Calculated properties

ZrTiTa2Mo6 [Amm2]; GGA-PBEsol (remark: without LO-TO splitting); maximum zone-center phonon frequency (no LO-TO splitting) 281 cm⁻¹